LC-ωPBE-D3(BJ)/SMD//B3LYP-D4 run on aqueous cleavage of the Ge-H bond of GeH(GeH3)2-H (a cluster model of germanium) by HF with acetic acid, reactants plus 3 explicit H2O, preformed etchant complex conc. 1 M, direct non-adduct route (remark: this method missed its lab check; the change with temperature is unreliable; ωB97M-V's barriers for Ge and SiGe are far above those from measured etch rates) finished: log10 of the pseudo-first-order Eyring rate constant per bond in s⁻¹ at 80 °C and 1 mol/L preassociated etchant = -8.8
LC-ωPBE-D3(BJ)/SMD//B3LYP-D4 run on aqueous oxidation of the Si-Si bond of SiH(GeH3)(SiH3)-SiH3 (a cluster model of SiGe) by peracetic acid, etchant conc. 1 M, single-step oxidation, 3 added explicit H₂O (remark: this method missed its lab check) finished: maximum Gibbs energy rise from the reactants or any minimum to a later transition state at 25 °C = 131.2 kJ/mol, base-10 logarithm of the per-bond Eyring rate in s⁻¹ at 25 °C and an etchant concentration of 1 mol L⁻¹ = -10.2
scalar-relativistic PBE0 run on an isolated pair of neutral Mn and As atoms, lowest electronic state found, relative to the separate atoms (remark: not checked against measurements) finished: E_int at R = 0.6 Å = 729.8 eV, E_int at R = 0.7 Å = 440.1 eV, E_int at R = 0.8 Å = 271.3 eV, E_int at R = 0.9 Å = 167.7 eV, E_int at R = 1 Å = 104.4 eV, E_int at R = 1.1 Å = 65.83 eV
r2SCAN+rVV10 run on adsorbed F atom on the bare (100) surface of TaC, 0.78/nm² coverage finished: surface distortion energy = 0.65 eV, interaction energy between the deformed adsorbate and the deformed surface = -6.11 eV, nonlocal correlation contribution to the adsorption energy (dispersion) = -0.05 eV, ZPE change on adsorption = 0.05 eV, largest harmonic wavenumber of the adsorbed species = 570 1/cm
PBEsol run on OsAl in Pm-3m, randomly placed Al atoms on Os sites, 6.1 per 100 lattice sites, or 12% of the Os sites finished: D_calc = 12.0 g/cm^3, volume dilatation referred to a perfect lattice of as many sites (uncertain by no less than 0.5 percentage points) = 1.5 %
PBE0-D3(BJ)//ωB97X-D3(BJ) run on gas-phase dissociation ZnH(iPr) → Zn(iPr) + H (remark: not checked against measurements) finished: bond dissociation energy D_0 = 3.08 eV
r2SCAN on r2SCAN+rVV10 geometries run on CH3-terminated α-cristobalite SiO2(101) (4.9 Si-CH3/nm²), surface Si atom (bonded to 3 O, and to O of the adsorbate; 2.3 Å below the adsorbate-free surface's top heavy atom) beside reacted CO2 (turned into C2H3O2 (with CH3 from the slab, on Si)), adsorption density 0.61 nm⁻² (remark: other products may be lower) finished: ground-state Bader charge of Si = 3.23 e, final-state Bader charge of Si, including the core-hole charge = 3.49 e
LDA + Landauer transport run on Co at the (11-21)[1-100] symmetric tilt grain boundary in hcp Ru, substituting for Ru, 4.77 solute atoms per nm² (remark: the same calculation in r2SCAN missed its lab check on pure metals' clean boundaries; what a magnetic solute adds depends strongly on the functional; the functionals differ on the solute's moment; may not be converged; its magnetic state is unsure) finished: spin-resolved specific resistance (spin up) = 0.861 fΩ m², specific resistance of the spin-down channel = 0.861 fΩ m²
r2SCAN run on amorphous multicomponent oxide with In, Ga and Zn cations in a mole ratio of 2:1:2, O atom (bonded to 1 In and 2 Zn at 1.87 to 2.09 Å), defect-free, melt-quenched sample 4 (remark: such values missed their lab check; a learned potential made the glass) finished: NQCC C_Q for ¹⁷O = 4.68 MHz, EFG tensor asymmetry = 0.50
DD-r2SCAN run on zinc blende Si0.5Ge0.5 in F-43m, yttrium substituting for silicon, ordered alloy, total magnetic moment 0 μB for q = +1 and 1 μB for q = 0 (remark: a lower electronic state was found; one vibration describes it poorly; such values missed their lab check) finished: Huang-Rhys parameter for charge state +1, from the relaxed geometry of charge state 0 = 35, effective phonon energy ħΩ in charge state +1, along the +1/0 configuration coordinate = 9 meV, Huang-Rhys parameter for charge state 0, from the relaxed geometry of charge state +1 = 24, effective phonon energy ħΩ in charge state 0, along the +1/0 configuration coordinate = 6 meV, full width at half maximum of the emission band at 0 K for electron capture at charge +1 = 0.04 eV
r2SCAN run on a-In-Ga-O (cation ratio In:Ga = 1:5), Ga atom (bonded to 5 O; 2.64 Å from the defect) at interstitial H (charge +1; as a hydroxyl; nearest metals Ga at 2.3 Å, Ga at 2.6 Å, Ga at 2.6 Å, Ga at 2.7 Å and Ga at 2.9 Å) (remark: not checked against measurements; a learned potential made the glass; without the cell's charged background, about 0.2 eV higher per unit of positive charge; with the core hole its sign may differ) finished: initial-state chemical shift of the Ga 1s binding energy from its mean in the defect-free film = 0.29 eV, initial-state ΔBE(Ga 1s) vs. the same atom without the defect = 0.35 eV
HSE06 on r2SCAN+rVV10 geometries run on unsupported 6-cation-layer (001) slab cleaved from ferroelectric o-Hf0.5Zr0.5O2 (Pca21), polar axis: c, cation order: alternating Hf/Zr planes, HF uptake per face: 1 per 26 Å² cell, face labels: by as-cut polarization (remark: not checked against measurements; the film left that phase as it relaxed, and what it became depends on the search; sensitive to the arrangement of H) finished: electron potential energy in vacuum outside the positive polar surface minus that outside the negative one = 0.00 eV
optB88-vdW//rev-vdW-DF2 run on Al(acac)(CH3) adsorbed on Al-terminated θ-CuAl2(001), acac: acetylacetonate (remark: the same calculation in rev-vdW-DF2 missed its lab check) finished: formation energy taking Al(s), CH4(g), H2O(g) and H2(g) as the reference states = 1.91 eV
PBEsol + transition-state theory with r2SCAN vibrations run on single Zr vacancy at the mixed Si/Zr-terminated ZrSi(111) surface (CrB type), bulk-terminated, minimum-surface-energy termination (remark: the same calculation in r2SCAN missed its lab check on pure metals' adatoms; the path runs obliquely to this direction) finished: log10 D of the defect itself, not weighted by its concentration, in cm²/s at 300 °C along [1-10] = -26.7, lg(δD) for surface mass transport parallel to [1-10], δD in cm³/s, T = 100 °C, stoichiometric crystal = -64.4, lg(δD) for surface mass transport parallel to [1-10], δD in cm³/s, T = 300 °C, stoichiometric crystal = -45.6, lg(δD) for surface mass transport parallel to [1-10], δD in cm³/s, T = 400 °C, stoichiometric crystal = -40.4
HSE06 (relaxed in HSE06) run on oxygen vacancy (V_O) in amorphous indium gallium zinc oxide with In:Ga:Zn = 2:1:3, EF at the CBM, referenced to ½O2 (remark: a learned potential made the glass; not checked against measurements) finished: sample-to-sample standard deviation of E_form at the most favourable site, charge state +2 = 0.38 eV, sample-to-sample standard deviation of E_form at the most favourable site, charge state 0 = 0.14 eV
rev-vdW-DF2 run on bare Cu(110) with adsorbed AlMe2Cl, adsorbed without dissociation, 0.93/nm² (remark: the same calculation in r2SCAN+rVV10 missed its lab check) finished: E_ads (vs. ½ [AlMe2Cl]2) = -0.87 eV
r2SCAN+rVV10 run on isolated Au atom on suspended single-layer h-BN containing a V_B, strained 2% biaxially in tension (remark: not checked against measurements; assumes that the spin changes freely; leaving the opening costs more) finished: Eb for penetration through the sheet, from the landing site = 0.77 eV
r2SCAN+rVV10 run on ZrO2:Sr (monoclinic P21/c, 6.25 cat.% Sr, compensating V_O at 3.12% of O sites, dopants sequentially filling adjacent cation planes ⊥ polar-phase c axis), unstrained Zr30Sr2O62 supercell finished: ⟨Z*⟩ of Sr = 2.72 e, ⟨Z*⟩ of Zr = 5.24 e, ⟨Z*⟩ of O = -2.62 e
HSE06 on r2SCAN+rVV10 geometries run on HfO2 doped with 12.5% Ta (cation-site basis) in the polar orthorhombic Pca2_1 phase, with 3.12% cation vacancies (cation-site basis) as charge compensation, zero stress, single Hf27Ta4O64 SQS, lowest-energy unconstrained switching path found, 32 f.u. reversed finished: computed VBM–CBM gap (at the transition state) = 5.17 eV
transition-state theory on optB88-vdW//r2SCAN+rVV10 run on bare C54-TiSi2(001), HfCl4 adsorbed on a full inhibitor layer of 3-hexyne (bound by hexyne → C6H9* + H*; 2.6 per nm²), 1.57 nm² cell (remark: not checked against measurements; the slab has a lower form; with estimated vibrations) finished: log10 k_des (k_des in s⁻¹) for desorption of the intact molecule at 150 °C = 11.2, log10 k_des (k_des in s⁻¹) for desorption of the intact molecule at 250 °C = 12.3, log10 k_des (k_des in s⁻¹) for desorption of the intact molecule at 350 °C = 12.9
rev-vdW-DF2 on r2SCAN+rVV10 geometries run on HfSiO4 in non-crystalline form, reaction Hf-O + NH3 → Hf-NH2 + H-O of one molecule with one Hf-O bond, lowest located in a site search for this bond type (remark: the same calculation in r2SCAN+rVV10 missed its lab check on reaction energies; a learned potential made the glass; the search is unsure in glasses with a metal; the attacked bond doesn't fully break) finished: reaction energy ΔE referenced to the isolated molecule and the bare glass, negative if favorable = -0.84 eV
HSE06 on r2SCAN geometries run on amorphous multicomponent oxide with In, Ga and Zn cations in a mole ratio of 1:1:4, Ga atom (bonded to 4 O; 3.05 Å from the defect) at interstitial H (charge -1; as a hydroxyl; nearest metals Zn at 2.4 Å, Zn at 2.6 Å, Zn at 2.6 Å, Ga at 2.7 Å and In at 2.7 Å) (remark: such values missed their lab check; a learned potential made the glass; the structure isn't a minimum in HSE06; it may ionize in a larger cell; metals trap two of the electrons, and in HSE06 such forms are almost never as stable as charge +1) finished: nuclear quadrupole coupling constant C_Q of ⁷¹Ga = -16.7 MHz
r2SCAN run on amorphous In-Ga-Zn oxide (In:Ga:Zn = 10:1:1), O atom (bonded to 3 In; to 3 In and 1 Ga without the defect; 2.55 Å from the defect) at an O vacancy (charge +2; the missing O was bonded to 2 In and 1 Ga; nearest metals In at 2.0 Å, In at 2.2 Å, Ga at 2.3 Å, In at 3.6 Å and Zn at 3.8 Å) (remark: such values missed their lab check; a learned potential made the glass; includes a lasting rearrangement of the glass) finished: NQCC C_Q for ¹⁷O = -4.16 MHz, EFG tensor asymmetry = 0.89
transition-state theory on rev-vdW-DF2//r2SCAN+rVV10 run on bare Mo(110) surface, reaction [C4H9S]* + Mo(cht)(CO)3 → [C4H9S]Mo(cht)(CO)2* + CO (Mo(cht)(CO)3 = tricarbonyl(cycloheptatriene)molybdenum) at a full inhibitor layer of butanethiol (bound by BuSH → C4H9S* + ½ H2; 5.9 per nm²), 10 Pa gas pressure, 1.54 nm² cell (remark: not checked against measurements; a higher saddle may lie on the way; a spectator ligand has slipped on or left its metal; from a constrained structure, not a true saddle; the products lie above the transition state; the separated products may be too high; with estimated vibrations) finished: log₁₀ of the net reaction rate per surface site (s⁻¹) at 150 °C, side reactions ignored = -31.5, log₁₀ of the net reaction rate per surface site (s⁻¹) at 250 °C, side reactions ignored = -25.5, log₁₀ of the net reaction rate per surface site (s⁻¹) at 350 °C, side reactions ignored = -21.9
transition-state theory on r2SCAN+rVV10 run on bare Co(0001) surface, tricarbonyl(2,3-dimethylbutadiene)ruthenium adsorbed, 0.84 nm² of surface per supercell finished: Arrhenius parameter Ea of molecular desorption at 250 °C = 2.79 eV, log₁₀ of the Arrhenius prefactor for desorption of the intact molecule, in s⁻¹, at 250 °C = 20.1, log10 k_des (k_des in s⁻¹) for desorption of the intact molecule at 150 °C = -13.2, log10 k_des (k_des in s⁻¹) for desorption of the intact molecule at 250 °C = -6.9, log10 k_des (k_des in s⁻¹) for desorption of the intact molecule at 350 °C = -2.6, log10 k_des (k_des in s⁻¹) for desorption of the intact molecule at 450 °C = 0.5
ωB97M-V//ωB97X-D3(BJ) run on gas-phase fragmentation of GaHI2⁺ to H⁺ and neutral GaI2 (remark: not checked against measurements) finished: 0 K dissociation energy = 7.22 eV
r2SCAN run on β-Si3N4(0001) with 6.0 NH2 and 6.0 NH per nm², then modified (NH2 replaced by Cl: 0.7 per nm²), recoil ejection of Cl from the surface, Cl atom 0.48 Å below the topmost atom, with 1 Cl-Si bond to the surface, recoil along the outward surface normal, 1.50 nm² cell, 0 K (remark: on a coarse k-mesh that may miss the band edges) finished: computed energy gap of the slab prior to the recoil event = 4.18 eV
r2SCAN + spin-orbit coupling run on Nb5Pd4As4 in I4/m, r2SCAN structure finished: average Fermi velocity = 3.06 ×10⁵ m/s
HSE06 run on tetragonal PbTiO3 in P4mm, arsenic substituting for lead (remark: a further charge may be stable; this method missed its lab check) finished: max. stable charge state q = 1 e, q_min (lowest stable charge state) = 0.00 e
PBE0-D3(BJ)/SMD//B3LYP-D4 run on the aqueous cleavage of the Si-N bond of Si(OH)3-NH2 (a cluster model of silicon nitride) by H2F3⁻, 3 further explicit waters, etchant at 1 mol/L, associative path (remark: this method missed its lab check; ωB97M-V's Si-N barriers are far below those from measured etch rates) finished: maximum Gibbs energy rise from the reactants or any minimum to a later transition state at 25 °C = 28.9 kJ/mol, base-10 logarithm of the per-bond Eyring rate in s⁻¹ at 25 °C and an etchant concentration of 1 mol L⁻¹ = 7.7
optB88-vdW//rev-vdW-DF2 run on cyclo[CH(SiCl)CHCHCHCH] adsorbed on Co/Si-terminated CoSi(100) (remark: the same calculation in rev-vdW-DF2 missed its lab check) finished: energy of formation from HCl(g), SiH4(g), CH4(g) and H2(g) = 3.15 eV
LAK ΔSCF on r2SCAN geometries run on low-density non-crystalline InGaZnO4 (mass density 5.53 g/cm³), nearest metal to an H on metal at interstitial H (charge -1) (remark: not checked against measurements; a learned potential made the glass; without the cell's charged background, about 0.2 eV higher per unit of positive charge; most sites include a lasting rearrangement of the glass; most sites probably have a lower form) finished: ΔEB(Ga 2p) relative to the Ga average in the defect-free film (mean of 7 sites where the atom is Ga) = -0.16 eV, lower end of the range of Ga 2p binding-energy shifts ΔEb at 7 Ga sites (zero at the Ga mean of the film without defects) = -0.43 eV, ΔBE(Ga 2p) relative to the Ga mean in the defect-free film (max of 7 Ga sites) = 0.20 eV, Ga 2p XPS binding energy shift from the gallium average of the defect-free film, mean of the 3 sites coordinated to 3 O and 1 H = -0.13 eV, Ga 2p XPS binding energy shift from the gallium average of the defect-free film, mean of the 4 sites coordinated to 4 O and 1 H = -0.19 eV